DFT results

Task: estimate the r2SCAN result for a (001) slab of tetragonal V$_4$Ta$_{11}$ (P4$_2$/mnm).
Answer: work function 3.85 eV

Task: estimate the r2SCAN result for trigonal Pd$_2$Ba$_9$Na$_3$ (P$\bar{3}$m1).
Answer: formation energy -0.20 eV/atom

Task: estimate the r2SCAN result for a (001) slab of triclinic Cu$_3$(AsO$_4$)$_2$ (cupric arsenate) (P$\bar{1}$).
Answer: ionization energy 6.99 eV

Task: estimate the r2SCAN result for monoclinic In$_5$Rh$_2$ (C2/m).
Answer: density 9.09 g/cm³, energy above competing phases 57 meV/atom, cohesive energy 3.61 eV/atom and states at Fermi level 0.28 per eV per atom

Q: What does r2SCAN+rVV10 give for NaCl-type barium monoselenide?
A: The shear modulus is 24 GPa and the Young's modulus is 59 GPa.

Q: What does r2SCAN give for orthorhombic Al$_4$CoSr (Cmcm)?
A: The volume is 18.6 Å³/atom.

Task: estimate the r2SCAN result for orthorhombic TiScP (Pnma).
Answer: shear modulus 87 GPa and Young's modulus 213 GPa

Task: estimate the r2SCAN+rVV10 result for a (211) slab of D8m pentatungsten trisilicide.
Answer: surface energy 2.78 J/m2